First-principles data

crystal  system  method  remark  result
inward diffusion of B at the Nb(110) surface  1.6 B atoms/nm², from its most stable site up to 2.15 Å deep to that 2.15 to 4.3 Å deep  rev-vdW-DF2  not checked against measurements  overall electronic energy barrier (w/o ZPVE) 1.38 eV; ΔZPE‡ -0.03 eV; pre-exp. factor (300 °C) 8.3e+12 s⁻¹
(100) facet of HfF4  ligand transfer F* + HBr → Br* + HF, which hands Br to a top Hf atom (originally bonded to 6 F), 1.52 nm² supercell  rev-vdW-DF2//r2SCAN+rVV10  r2SCAN+rVV10 missed its lab check on barriers; a lower path may exist; a more strongly bound state lies off this path  highest overall barrier between any state and a later state, with the desorption step counted 0.77 eV
inward diffusion of N at the Mo(111) surface  the most weakly bound atom of an adsorbed layer of 5.8 N atoms/nm² (3 per cell), with the others left on the surface, from its most stable site on the surface to that up to 2.15 Å deep  BEEF-vdW on rescaled rev-vdW-DF2 geometries  not checked against measurements  overall electronic energy barrier (w/o ZPVE) 2.66 eV
outward diffusion of H at the ferromagnetic Ni(111) surface  the most weakly bound atom of an adsorbed layer of 14.7 H atoms/nm² (7 per cell), with the others left on the surface, from its most stable site up to 2.15 Å deep to that on the surface  rev-vdW-DF2  not checked against measurements; the saddle leads to a state with another adatom moved  overall electronic energy barrier (w/o ZPVE) 0.20 eV; ΔZPE‡ 0.06 eV; pre-exp. factor (300 °C) 8.2e+12 s⁻¹